Calculated properties

Sr2Mg2PdPtSi4 (C222, no. 21) by DFT-HSE06 => cell volume per atom 19.5 A^3/atom
zinc germanium dinitride (R-3m, no. 166) by LDA (VWN) => hole effective mass (harmonic mean over directions) 0.623 m_0
Mg2HfTiN4 (P2/m, no. 10) by DFT-PBEsol (remark: doubtful) => mean high-frequency relative permittivity 9.989, static refractive index n(0) averaged over directions 3.161
Be3Cd2Zn2S7 (R3m, no. 160) by DFT-PBEsol => hole effective mass (harmonic mean over directions) 0.708 m_0, GH 33.41 GPa, E_Hill 87.43 GPa, C11 117.0 GPa, C12 48.42 GPa
TaWMo2S8 (P3m1, no. 156), +1.5% biaxial strain in the (0001) plane, other dimensions held by HISS => computed bandgap energy 0.00 eV
LiSrP (P-6m2, no. 187), -1.2% biaxial strain in the (11-20) plane by DFT-r2SCAN => min. optical phonon freq. at Γ (imag. as negative) 140.4 1/cm
KRb2P (Fm-3m, no. 225) by DFT-PBEsol => C44 14.02 GPa, Hill-averaged Poisson ratio 0.337
MgHg2Se2Te (Imm2, no. 44) by DFT-PBEsol (remark: without LO-TO splitting) => highest-frequency Γ mode without LO–TO splitting 276 1/cm
cubic K2LiAlH6 by DFT-HSE06 => computed bandgap energy 3.52 eV
Sc3SiC (Pm-3m, no. 221) by OFR2 => heat of formation -0.77 eV atom⁻¹
RhCu2Al (P4mm, no. 99) by DFT-HSE06 => computed bandgap energy 0.00 eV
CsKScInCl6 (R3, no. 146) by r2SCAN+D3(BJ) (remark: doubtful: it includes the strain energy of another functional's geometry) => heat of formation -2.16 eV atom⁻¹
TaCoIr2 (I-4m2, no. 119) by DFT-HSE06 => heat of formation -0.31 eV atom⁻¹
Ga4Te3Se (P3m1, no. 156), +1.5% shear strain between [0001] and [11-20] by MACE-MPA-0+D3(BJ) (machine-learned potential) => min. optical phonon freq. at Γ (imag. as negative) 21.66 1/cm
CaCdF4 (Pmmn, no. 59), 2 + 2 superlattice by AK13 => mean high-frequency relative permittivity 2.223, static refractive index n(0) averaged over directions 1.491
wurtzite zinc monoselenide (P6_3mc, no. 186) by PBE0 => computed bandgap energy 3.10 eV; vs measured: band gap 2.8 eV (wurtzite)